Simulation summary

RhCl(CO)2* + B* → Rh(CO)2* + BCl* on Rh(211) (10.3 B/nm² precoverage) (1.07 nm² cell) was studied in rev-vdW-DF2 (remark: the surface itself rearranges), where its length of the breaking Rh-Cl bond in the transition state equals 2.67 Å, its Cl-B bond length in the transition state (forming bond) equals 2.43 Å, its absolute value of the transition-state imaginary frequency, frozen slab equals 120 cm-1, its net Bader charge of the adsorbate at the transition state equals -0.33 e and its ZPE correction to the forward barrier equals -0.04 eV.